- bare (110)-oriented tungsten surface, surface W atom (bonded to 10 W, and to Br of the adsorbate; level with the adsorbate-free surface's top heavy atom; one of 2 alike) beside reacted HBr (split into Br (on W) and H (on W)), areal coverage of 0.88 per square nanometer: r2SCAN on r2SCAN+rVV10 geometries (remark: other products may be lower) Bader charge of W (ground state) 0.09 e, Bader charge of W (with the core hole, counting its charge) -0.48 e
- hydroxylated monoclinic HfO<sub>2</sub>(-111), with 2.3 terminal OH and 2.3 bridging OH per nm², after replacing 3.1 OH per nm² by F, 1.31 nm² surface cell: r2SCAN+rVV10 mean Bader charge before the modification (surface Hf bonded to 1 F of the added atoms) 2.72 e, mean Bader charge after the modification (surface Hf bonded to 1 F of the added atoms) 2.75 e, mean length of the intact back bonds to O before the modification (surface Hf bonded to 1 F of the added atoms) 2.154 Å, mean length of the intact back bonds to O after the modification (surface Hf bonded to 1 F of the added atoms) 2.154 Å